Compound	Symmetry	observed	Theory	Remark	Conduction-band effective mass [m_0]
hexagonal diamond elemental silicon	#194	Si (phase not stated): electron mass 0.19 m_e (light electrons (smaller of two masses))	PBEsol	doubtful: the gap is so narrow that the bands may be inverted	0.27
lanthanum yttrium indium oxide (LaYIn2O6)	#123	-	r2SCAN	-	0.71
Ti2N2O	#36	-	PBE	-	0.95
ZnCdIn4Se8	C2	-	PBE	-	0.10